We ran rev-vdW-DF2 on the band of the N-C stretch of CH3 bonded to N (mixed with the N-C stretch of CH2 bonded to C and N; one mode per cell) at the reacting site after the step O-H* + (O)2Hf(NEtMe)2* → (O)3Hf(NEtMe)* + HNEtMe (earlier: Hf(NEtMe)4 binds at O-H and loses NEtMe as HNEtMe, then the grafted group loses NEtMe as HNEtMe to another O-H) on amorphous SiO2 slab bearing 4.1 OH per square nanometer of surface (cell area 1.5 nm²) (remark: one small patch, and a learned potential made the glass; the product may have lower forms) and found that its mean length of the bonds involved in the stretch is 1.458 Å.
We ran DFT (PBEsol) on the band of the C-C stretch of CH2 bonded to C and Si (mixed with the C-C stretch of CH3 bonded to C; rock of CH3 bonded to C; the lower in wavenumber of 2 such; one mode per cell) at the reacting site after the step O-H* + Si(nPr)Cl3 → O-Si(nPr)Cl2* + HCl on hydroxylated m-HfO2(-111) with 2.3 terminal and 2.3 bridging OH groups per nm² (cell area 1.3 nm²) (remark: the product may have lower forms) and found that its mean length of the bonds involved in the stretch is 1.525 Å.